First-principles data

InPt6Sc [P4/mmm, no. 123] by HSEsol -> electronic density of states near the Fermi level (within about 0.4 eV) 0.473 states/eV per atom